DFT results

the reaction AlH(dmap)* → AlH* + dmap* on Al/Ni-terminated NiAl(110), dmap: 1-dimethylamino-2-propoxide; harmonic transition-state theory on RPBE//rev-vdW-DF2; log10 of the forward rate constant in s⁻¹ (200 °C) -3.7; log10 of the forward rate constant in s⁻¹ (300 °C) -0.7; log10 of the forward rate constant in s⁻¹ (400 °C) 1.5; log10 of the backward rate constant in s⁻¹ (300 °C, per site at unit coverages) 8.9
reaction Ir(CH2CHCH2)(CO)* → Ir(CO)* + CH2CHCH2* on Si-terminated IrSi(011) (axes b < a < c); harmonic transition-state theory on r²SCAN+rVV10//rev-vdW-DF2 (remark: the same calculation in rev-vdW-DF2 missed its lab check on barriers); log10 of the forward rate constant in s⁻¹ (200 °C) 7.3; log10 of the forward rate constant in s⁻¹ (300 °C) 8.3; log10 of the forward rate constant in s⁻¹ (400 °C) 9.0; log10 of the backward rate constant in s⁻¹ (300 °C, per site at unit coverages) 7.7
reaction Ti(N(CH3)2)* → Ti(CH3NCH2)* + H* on Si-terminated TiSi(210) (axes b < c < a); harmonic transition-state theory on rev-vdW-DF2 (remark: this method missed its lab check on barriers; the barrier may be too low, as DFT didn't follow the whole path); log10 of the forward rate constant in s⁻¹ (200 °C) 5.8; log10 of the forward rate constant in s⁻¹ (300 °C) 6.9; log10 of the forward rate constant in s⁻¹ (400 °C) 7.6; log10 of the backward rate constant in s⁻¹ (300 °C, per site at unit coverages) 8.4
reaction Ir(acac)* → Ir* + acac* on Ir(111), acac: acetylacetonate; harmonic transition-state theory on RPBE//rev-vdW-DF2; log10 of the forward rate constant in s⁻¹ (200 °C) -0.7; log10 of the forward rate constant in s⁻¹ (300 °C) 1.8; log10 of the forward rate constant in s⁻¹ (400 °C) 3.6; log10 of the backward rate constant in s⁻¹ (300 °C, per site at unit coverages) 8.4
reaction Ru(acac)2(CO)2* + O* → Ru(CH3C(O)CHC(CH2)O)(acac)(CO)2* + OH* on Ru(0001), acac: acetylacetonate; harmonic transition-state theory on rev-vdW-DF2 (remark: this method missed its lab check on barriers); log10 of the forward rate constant in s⁻¹ (200 °C, per site at unit coverages) 1.2; log10 of the forward rate constant in s⁻¹ (300 °C, per site at unit coverages) 3.2; log10 of the forward rate constant in s⁻¹ (400 °C, per site at unit coverages) 4.7; log10 of the backward rate constant in s⁻¹ (300 °C, per site at unit coverages) -5.2
the reaction Mo((CH3)3CN)2(N(CH3)2)2* → Mo((CH3)3CN)(N(CH3)2)2* + (CH3)3CN* on Mo(110) precovered with 4.6 NH per nm², 1.75 nm² cell; harmonic transition-state theory on optB88-vdW//rev-vdW-DF2 (remark: the same calculation in rev-vdW-DF2 missed its lab check on clean surfaces' barriers; may be too fast, as any rise to the separated fragments isn't counted); log10 of the forward rate constant in s⁻¹ (200 °C) 7.2; log10 of the forward rate constant in s⁻¹ (300 °C) 8.4; log10 of the forward rate constant in s⁻¹ (400 °C) 9.2; log10 of the reaction probability per collision from the gas (300 °C, if the layer doesn't block it) 0.0
reaction AlH(Me-amd)* → Al(Me-amd)* + H* on Al-terminated RuAl(100), Me-amd: N,N'-dimethylacetamidinate; harmonic transition-state theory on rev-vdW-DF2 (remark: this method missed its lab check on barriers); log10 of the forward rate constant in s⁻¹ (200 °C) 3.9; log10 of the forward rate constant in s⁻¹ (300 °C) 5.6; log10 of the forward rate constant in s⁻¹ (400 °C) 6.7; log10 of the backward rate constant in s⁻¹ (300 °C, per site at unit coverages) 9.6
dissociation of adsorbed N2O into adsorbed NO and N on Rh(111); harmonic transition-state theory on RPBE//rev-vdW-DF2 (remark: the reactant is unbound in this method, so this means little); log10 of the forward rate constant in s⁻¹ (200 °C) 8.9; log10 of the forward rate constant in s⁻¹ (300 °C) 9.6; log10 of the forward rate constant in s⁻¹ (400 °C) 10.0
surface step Al(C2H5)* + H* → Al* + C2H6* on a CoAl(110) surface terminated by both Al and Co; harmonic transition-state theory on r²SCAN+rVV10//rev-vdW-DF2 (remark: the same calculation in rev-vdW-DF2 missed its lab check on barriers; the slab's lower magnetic state isn't used); log10 of the forward rate constant in s⁻¹ (200 °C, per site at unit coverages) -8.0; log10 of the forward rate constant in s⁻¹ (300 °C, per site at unit coverages) -4.4; log10 of the forward rate constant in s⁻¹ (400 °C, per site at unit coverages) -1.8; log10 of the backward rate constant in s⁻¹ (300 °C, per site at unit coverages) 4.7
SiHI(a) → SiI(a) + H(a) step on the C49-TiSi2(021) slab terminated by Si (bulk cell with a < c < b); harmonic transition-state theory on r²SCAN+rVV10//rev-vdW-DF2 (remark: the same calculation in rev-vdW-DF2 missed its lab check on barriers); log10 of the forward rate constant in s⁻¹ (200 °C) 9.9; log10 of the forward rate constant in s⁻¹ (300 °C) 10.5; log10 of the forward rate constant in s⁻¹ (400 °C) 10.9; log10 of the backward rate constant in s⁻¹ (300 °C, per site at unit coverages) 5.8
the reaction CH* + O* → OH* + C* on Co(0001); harmonic transition-state theory on rev-vdW-DF2 (remark: this method missed its lab check on barriers); log10 of the forward rate constant in s⁻¹ (200 °C, per site at unit coverages) -2.9; log10 of the forward rate constant in s⁻¹ (300 °C, per site at unit coverages) -0.1; log10 of the forward rate constant in s⁻¹ (400 °C, per site at unit coverages) 1.9; log10 of the backward rate constant in s⁻¹ (300 °C, per site at unit coverages) 5.0
reaction AlH(iPr-amd)* → AlH* + iPr-amd* on Al-terminated θ-CuAl2(001), iPr-amd: N,N'-diisopropylacetamidinate; harmonic transition-state theory on RPBE//rev-vdW-DF2 (remark: the saddle has no imaginary mode on a rigid slab); log10 of the forward rate constant in s⁻¹ (200 °C) 1.0; log10 of the forward rate constant in s⁻¹ (300 °C) 3.1; log10 of the forward rate constant in s⁻¹ (400 °C) 4.7; log10 of the backward rate constant in s⁻¹ (300 °C, per site at unit coverages) -1.9